Simulation summary

| compound | symmetry | system | method | remark | γ$_{surf}$ [J/m2] |
|---|---|---|---|---|---|
| FeB-type titanium monosilicide(001) slab | Pnma, no. 62 | slab thickness = 9.9 Å | DFT (PBE) | doubtful: it includes the strain energy of another functional's geometry | 2.4 |
| CoCu$_{2}$(11$\bar{2}$0) slab | P$\bar{3}$m1, no. 164 | slab thickness = 3.7 Å | DFT (PBEsol) | - | 2.2 |
| GaAlPSb | R3m | (11-20) surface, 4.1 Å film | revPBE | doubtful: it includes the strain energy of another functional's geometry | 0.3 |
| Ru2GeSi | Pmn21 | (100) surface, 8.9 Å film | DFT (PBEsol) | - | 2.2 |
| TaNbP$_{2}$(100) slab | Imm2, no. 44 | slab thickness = 6.6 Å | DFT-LDA | doubtful: it includes the strain energy of another functional's geometry | 3.1 |
| hexagonal sodium bismuthide(0001) slab | P6$_{3}$/mmc, no. 194 | slab thickness = 9.6 Å | DFT (PBEsol) | - | 0.3 |
| AlB2-type niobium diboride(10$\bar{1}$1) slab | P6/mmm, no. 191 | slab thickness = 16.6 Å | DFT (PBEsol) | - | 2.1 |
| tetragonal hafnia(100) slab | - | slab thickness = 10.8 Å | rev-vdW-DF2 | doubtful: it includes the strain energy of another functional's geometry | 1.4 |
| Zr$_{2}$Ga(100) slab | I4/mcm, no. 140 | slab thickness = 13.2 Å | optB88-vdW | doubtful: it includes the strain energy of another functional's geometry | 2.2 |
| TiCrN2 | P4/mmm | (110) surface, 4.2 Å film | DFT (PBE) | - | 1.2 |
| MgZn$_{2}$O$_{3}$(100) slab | C2, no. 5 | slab thickness = 14.5 Å | PET-OMAD-S (machine-learned potential) | - | 1.2 |
| Bi2O2S | I4/mmm | (101) surface, 3.6 Å film | PBE+D3(BJ) | doubtful: it includes the strain energy of another functional's geometry | 0.6 |